Computed values

Cd3Hg3SeTe5 (P3m1), Vac_Cd (q = 0) (site 2 of 3), 36-atom supercell
functional: PBEsol
remark: doubtful: the moment doesn't fit the electron count, so bands are partly filled on this k-mesh
net spin moment of the cell: 0.652 μB
largest spin moment on one atom: 0.076 μB

Mn3Cu4Ge2 (P-62m), Si_Ge, 1 in every 6 substituted
functional: BEEF-vdW
density of states within about 0.4 eV of the Fermi level: 0.568 states/eV per atom
spin polarisation near the Fermi level: -31.11 %
net spin moment of the cell: 27.12 μB
largest spin moment on one atom: 3.032 μB